When CuFeO₄Sr₂ in C2/m, no. 12 (2:2 superlattice) is calculated with HISS (remark: not the ground state), the net magnetic moment μ is 0.38 μ_B/atom.